Calculated properties

Task: estimate the PBEsol ΔSCF on r²SCAN+rVV10 geometries result for an F atom (bonded to Si, and to Hf of the surface) of intact adsorbed SiF4 on monoclinic HfO₂ (1̄11) surface after fluorination (18.3 × 10¹⁴ F atoms/cm²) (coverage 0.76 per nm²) (remark: its lab check passed, but had no case like this; the surface is metastable, as it has a lower form).
Answer: binding energy Eb of the fluorine 1s level with respect to the vacuum level of the surface without adsorbates (calibrated to one measured line) 694.18 eV

Q: What does PBEsol ΔSCF on r²SCAN+rVV10 geometries give for an F atom (bonded to Si of the surface; F-surface Si 1.61 Å) of reacted MoF6 (split into F3Mo (on N) and 3 × F (on Si)) on pristine β-Si₃N₄(0001) (coverage 0.67 per nm²) (remark: its lab check passed, but had no case like this; the surface is metastable, as it has a lower form; other products may be lower)?
A: The binding energy Eb of the fluorine 1s level with respect to the vacuum level of the surface without adsorbates (calibrated to one measured line) is 691.96 eV.

Task: estimate the HSE06 ΔSCF on r²SCAN+rVV10 geometries result for an F atom (bonded to Xe) of intact adsorbed XeF2 on bare anatase-phase TiO₂ (101) substrate (coverage 0.86 per nm²) (remark: its lab check passed, but had no case like this; at best metastable, as a reacted form is lower; less sure, as electrons probably drifted into a level that the hole pulls down).
Answer: binding energy Eb of the fluorine 1s level with respect to the vacuum level of the surface without adsorbates (calibrated to one measured line) 691.04 eV